First-principles data

Task: estimate the r2SCAN+U result for Sr2AlVO5 (Ima2).
Answer: formation energy -3.12 eV/atom

Task: estimate the r²SCAN result for BiO2 (I4/m).
Answer: Drude plasma frequency 1.98 eV, Fermi velocity vF (rms) 2.63 ×10⁵ m/s, product of electrical resistivity ρ and carrier mean free path λ 34.7 ×10⁻¹⁶ Ω m², lowest plasma frequency ωp 1.40 eV, maximum plasma frequency 2.81 eV and ρλ product along the best axis 17.4 ×10⁻¹⁶ Ω m²

Task: estimate the r²SCAN result for Rh2Ca2Li (Immm).
Answer: ρλ figure of merit along the worst transport axis 63.0 ×10⁻¹⁶ Ω m²

Task: estimate the r²SCAN result for Pd2Mg3Ba2 (C2/m).
Answer: optical absorption per unit volume of a small spherical particle in water between 400 and 700 nm 29 μm²/μm³ and optical absorption per unit volume of a small spherical particle in water between 700 and 1350 nm 5.9 μm²/μm³

Q: What does r2SCAN shifted to the HSE06 gap give for Zr2ZnBaN4 (Cmcm)?
A: The refractive index n along [100] at λ = 589 nm is 3.38, the refractive index at 589 nm for light polarized along b is 3.10 and the nc(589 nm) is 2.93.

Q: What does r2SCAN + SOC give for NpTlRb2O6 (I4/mmm)?
A: The spin-orbit-induced spin splitting in the valence band is 0.00 meV, the valence-band spin-splitting constant is 0.00 eV Å, the conduction-band spin splitting is 0.00 meV and the spin-splitting parameter α of the conduction band is 0.00 eV Å.

Q: What does r²SCAN give for La3Sb5O12 (I-43m)?
A: The energy separation between the two highest valence bands is 0.00 eV.

Q: What does r²SCAN give for Zn2Pt3Ti (P-3m1)?
A: The closest Ti–Pt contact distance is 2.62 Å and the closest Pt–Zn contact distance is 2.65 Å.